GGA-PBEsol predicts that Cd1 Hg1 S1 Se1 (space group R3m, rhombohedral) has a unit-cell edge length a of 4.228 Å, a c of 20.75 Å, a crystallographic density Dx of 6.576 g cm⁻³, a mean NN distance of 2.570 Å and a min. internuclear distance of 2.547 Å.